First-principles data

formula  space group  system  functional  remark  isotropic ⁶⁹Ga hyperfine coupling a [MHz]  axial ⁶⁹Ga hyperfine coupling b (A∥ = a + 2b) [MHz]
GaN (gallium(III) nitride)  -  P incorporated on the N sublattice next to Mn incorporated on the Ga sublattice, charge +1, spin 3/2, about Cs symmetry, nucleus: Ga with 4 N at 1.93 to 1.95 Å, 3.29 Å from the atom with the most spin, mean of 2 alike  r2SCAN on HSE06 geometries  the isotropic part lacks core polarization; in a test radical the isotropic part was over 25% off the all-electron value  24.3  1.72
beta-Ga2O3  C2/m  Be on Ga's site, charge +1, spin 1, on the Ga site with 4 O at a mean 1.84 Å, about C1 symmetry, nucleus: Ga with 6 O at 1.92 to 2.15 Å, 2.15 Å from the atom with the most spin, mean of 2 alike  r2SCAN on HSE06 geometries  a lower, rearranged state exists; the isotropic part lacks core polarization; in a test radical the isotropic part was over 25% off the all-electron value  -20.6  -0.36